Simulation summary

hafnium titanium tantalum silicide Hf2TiTaSi4 (Pmmm), under 12 GPa; DFT (PBE); electronic density of states near the Fermi level (within about 0.2 eV) 0.487 states/eV per atom
platinum silver tin antimonide PtAgSnSb (Pmn21), keeping the CoAgSnSb lattice; DFT (r2SCAN); electronic density of states near the Fermi level (within about 0.2 eV) 0.419 states/eV per atom
cubic Laves phase Pd2Sr (Fd-3m); DFT-LDA; electronic density of states near the Fermi level (within about 0.2 eV) 0.493 states/eV per atom
Hf3Ru2CoAs3 (Amm2); DFT (PBE); electronic density of states near the Fermi level (within about 0.2 eV) 0.532 states/eV per atom
MnFeCo2Ni4 intermetallic (Pmm2), biaxially strained by +0.75% in the (001) plane; DFT (PBEsol); electronic density of states near the Fermi level (within about 0.2 eV) 1.051 states/eV per atom; electron spin polarization in an energy window around E_F -7.91 %; max. atomic spin moment m_s 2.760 Bohr magnetons; ΔE vs. the undeformed cell 0.980 meV per atom; avg. in-plane stress (+ = tension) 1.853 GPa
ordered Hf0.75Ti0.25N (Pm-3m), biaxially strained by +3% in the (001) plane; DFT (PBE); electronic density of states near the Fermi level (within about 0.2 eV) 0.416 states/eV per atom; ΔE vs. the undeformed cell 33.40 meV per atom; avg. in-plane stress (+ = tension) 15.35 GPa
ruthenium selenide RuSe2 (P-3m1); DFT-LDA; electronic density of states near the Fermi level (within about 0.2 eV) 1.165 states/eV per atom; mean carrier speed at the Fermi energy 3.053 10⁵ m/s; total energy with respect to the pyrite-type structure 329.2 meV per atom
ordered NiAs0.5Sb0.5 (P-6m2); DFT (PBE); electronic density of states near the Fermi level (within about 0.2 eV) 0.515 states/eV per atom; mean carrier speed at the Fermi energy 5.880 10⁵ m/s